According to r²SCAN+D4, monoclinic C2N2S2 (No. 5) has a density of 1.66 g/cm³.